First-principles data

Calculations on CaLaAu4 (Imm2) with GGA-PBEsol yield a lowest optical phonon at the zone centre (negative if imaginary) of 42.64 cm⁻¹. Calculations on Mn2RuC6N6 (P-31m) with HSE (remark: not the ground state) yield a largest spin moment on one atom of 4.501 μB. Calculations on NaLiAg2HfS4 (P-42m) (+2% biaxial strain in the (001) plane) with PET-OMat-S (machine-learned potential) yield an energy relative to the unstrained cell of 4.116 meV/atom and a mean in-plane stress, positive in tension of 1.269 GPa. With HSEsol, we obtain for PtRh3 (Cmmm) a calculated band gap of 0.00 eV. Calculations on VIr2Zn (P4/mmm) (-1% biaxial strain in the (001) plane) with HSE yield a lowest optical phonon at the zone centre (negative if imaginary) of 76.48 cm⁻¹. Calculations on LiBaP (P63/mmc) with DFT-LDA yield a calculated band gap of 0.75 eV. With HSE, we obtain for In2B3As2Sb3 (R3m) a density of states within about 0.2 eV of the Fermi level of 0.152 states/eV per atom. With GGA-PBEsol, we obtain for NaGeP (P63mc) an energy of formation of -0.29 eV/atom.